According to HSE06, the (100) facet of Co3Si in Pmmn (7.9 Å thin film) has a magnetic moment per atom of 1.31 μB/atom.
According to r²SCAN, a nitrogen substitutional on oxygen (site 1 of 2) in Ca2VO3 in Immm (substituted fraction x = 1/24) has a net spin magnetisation per cell of 1 μB and a highest spin moment of any atom of 2.342 μB.
At the PET-MAD-S 1.6 (machine-learned potential) level, Y3AuAl3Ge2 in P-62m shows a cell volume per atom of 20.2 Å3/atom.
At the LDA level, a gallium substitutional on tin (6-fold site) in CaSn2O4 in Imma (substituted fraction x = 1/8) (remark: doubtful: it includes the strain energy of another functional's geometry) shows a substitutional energy of -0.28 eV.
According to r²SCAN, the (100) facet of ScGa in Cmcm (4.0 Å thin film) has an average nearest-neighbor distance ⟨dNN⟩ of 2.584 Å, a z_max − z_min of the slab's atomic positions of 1.753 Å and a minimum interatomic distance of 2.487 Å.
According to r²SCAN, a tin substitutional on tellurium in sphalerite zinc telluride (substituted fraction x = 1/16) (remark: doubtful) has a net spin magnetisation per cell of 0.250 μB and a highest spin moment of any atom of 0.038 μB.
At the TASK level, a 2D slab of RhGaSe3 shows an ionisation energy of 5.71 eV.
At the SevenNet-0 (machine-learned potential) level, a neutral silicon monovacancy in ZrNiSi in Pnma (relative to the pure elements, supercell of 24 atoms) shows an E_f of 2.74 eV.
At the r²SCAN+rVV10 level, a 2D slab of TlNbOBr4 in C2 (N = 2 layers) shows an ionisation energy of 6.86 eV.
At the r²SCAN level, Cd substituting for Ge in β-MoGe2 in I4/mmm (1 in 18) shows a substitutional energy of 1.47 eV.
At the PBEsol+SOC level, a niobium substitutional on aluminum in D0c Pt3Al (x_Nb = 25%) shows a density of states N(E) averaged over approximately EF ± 0.4 eV of 0.458 states/eV per atom.
At the PBEsol level, a bromine substitutional on fluorine in RbCl2F in Cm (substituted fraction x = 1/9) (remark: doubtful) shows a relative change in volume per atom of 2.644 %.